Simulation summary

When Ru1 Zn2 Zr3 in P4/mmm is calculated with DFT-r2SCAN, the bulk modulus is 135 GPa.
When a (10-11)-oriented surface of Bi4 Mg1 Rh2 in R-3m (7.7 Å thick) is calculated with DFT-r2SCAN, the mean distance to the closest neighbouring atom is 2.784 angstrom, the geometric slab thickness excluding atomic radii is 6.674 angstrom and the minimum interatomic distance is 2.735 angstrom.
When a neutral Ni-on-Pt antisite in W6PtNi in P4/mmm (32-atom cell, from the pure elements) is calculated with DFT-r2SCAN, the formation enthalpy is 0.92 eV.
We ran DFT (LDA) on the W_Se[0] defect (site 3 of 7) in Re2 S1 Se7 W2 in P1 (24-atom supercell, elemental reference states) (remark: doubtful: it includes the strain energy of another functional's geometry) and found that its formation enthalpy is 4.65 eV.
When a thin film exposing the (11-20) face of Al5 Co2 Ni1 Ru2 (roughly 8 angstroms thick, using the ordered phase's crystallographic axes, outermost aluminum atoms replaced by copper) is calculated with HISS, the net magnetization is 0.50 Bohr magnetons per atom.
We ran PET-MAD-S 1.6 (machine-learned potential) on the Pt_Te[0] defect in Pt1 Te2 Ti6 in P-62m (27-atom supercell, elemental reference states) and found that its formation enthalpy is -0.14 eV.
We ran BEEF-vdW on the V_W[0] defect in B4 W1 in P6_3/mmc (supercell size: 40 atoms) and found that its electronic DOS in a window of about ±0.4 eV centered on the Fermi energy is 0.216 states/eV per atom.
When C substituting for N (site 3 of 3) in Hf2MoN3 in P-6m2 (1 in 24) is calculated with DFT-PBEsol, the electronic DOS in a window of about ±0.4 eV centered on the Fermi energy is 0.541 states/eV per atom.
When the (11-20) surface of Co2Pd2Ni in R3m (5.2 Å film) is calculated with HSE12s, the computed E_g is 0.00 eV.
When a (001)-oriented surface of Ge1 O4 Ra2 in I4/mmm (6.7 Å thick) is calculated with DFT-r2SCAN, the IP is 2.81 eV.
We ran DFT (LDA) on a (100)-oriented surface of Bi2 S1 Sc2 Sr2 in I4/mmm (12.2 Å thick) and found that its electronic DOS in a window of about ±0.2 eV centered on the Fermi energy is 0.942 states/eV per atom.
When Cs substituting for K in KRuO4 in I41/a (1 in 4) is calculated with DFT-PBEsol, the electronic DOS in a window of about ±0.4 eV centered on the Fermi energy is 0.597 states/eV per atom, the spin polarization near the Fermi level is 43.84 %, the net magnetic moment of the simulation cell (spin only) is 3.994 Bohr magnetons and the highest spin magnetic moment among all atomic sites is 0.411 Bohr magnetons.
We ran optB88-vdW on La3Pd in Cmcm and found that its electronic DOS in a window of about ±0.4 eV centered on the Fermi energy is 1.271 states/eV per atom.
We ran DFT-r2SCAN on a rubidium-for-potassium substitution (12-fold site) in CrK₃O₈ in I4̄2m, no. 121 (1 in 6) and found that its net magnetic moment of the simulation cell (spin only) is 2 Bohr magnetons and its highest spin magnetic moment among all atomic sites is 1.120 Bohr magnetons.
When Pt5 Se9 Te1 in P3m1 is calculated with HSE06+D3(BJ), the electronic DOS in a window of about ±0.4 eV centered on the Fermi energy is 0.179 states/eV per atom.
We ran DFT-PBEsol on a (001)-oriented surface of Au1 Nb4 in C2/m (10.8 Å thick) and found that its workfunction is 3.80 eV.
We ran PBEsol+DMFT on Ta1 Ti2 Zn1 in P4/mmm and found that its maximum long-time d-shell magnetic moment in the paramagnetic phase is 0.220 Bohr magnetons, its largest instantaneous d-shell magnetic moment is 1.674 Bohr magnetons and its quasiparticle mass renormalisation is 1.148.
We ran DFT-PBEsol on the V_Sc[0] defect (6-fold site) in Al3 N2 O6 Sc3 in C2/m (supercell size: 28 atoms) (remark: doubtful: the moment doesn't fit the electron count, so bands are partly filled on this k-mesh) and found that its net magnetic moment of the simulation cell (spin only) is 2.875 Bohr magnetons and its highest spin magnetic moment among all atomic sites is 0.627 Bohr magnetons.
We ran mBEEF on the Lu_Sr defect in O2 Sr1 in Cmcm (substituted fraction x = 1/12) and found that its net magnetic moment of the simulation cell (spin only) is 1 Bohr magnetons and its highest spin magnetic moment among all atomic sites is 0.451 Bohr magnetons.
When Cu10Sn3 in P63/m is calculated with r2SCAN+rVV10+SOC, the electronic DOS in a window of about ±0.4 eV centered on the Fermi energy is 0.212 states/eV per atom.
We ran DFT (LDA) on a neutral Al-on-Cu antisite (next to 6 Al, 4 Cu and 2 Ni) in NiCu5Al4 in Cm (30-atom cell) and found that its electronic DOS in a window of about ±0.4 eV centered on the Fermi energy is 0.286 states/eV per atom.
We ran PBEsol+DMFT on a (100)-oriented surface of Co3 Fe2 Ni2 in C2/m (7.7 Å thick) and found that its maximum long-time d-shell magnetic moment in the paramagnetic phase is 2.808 Bohr magnetons and its largest instantaneous d-shell magnetic moment is 2.931 Bohr magnetons.
When a (10-10)-oriented surface of S1 Sb1 Sc2 in R-3m (9.9 Å thick) is calculated with DFT-r2SCAN, the mean distance to the closest neighbouring atom is 2.608 angstrom, the geometric slab thickness excluding atomic radii is 10.54 angstrom and the minimum interatomic distance is 2.473 angstrom.
We ran HISS on As1 Au2 Rb1 S4 in I222 and found that its computed E_g (direct) is 2.836 eV and its directionally averaged hole effective mass (harmonic mean) is 0.749 mₑ.